First-principles data

## flake-C13 adsorbed on Rh(211), flake-C13: three fused rings of six bare carbon atoms, around one that they share
rev-vdW-DF2 results
shortest bond from adsorbate C to surface Rh: 1.92 Å
longest C-C bond length within the adsorbate: 1.49 Å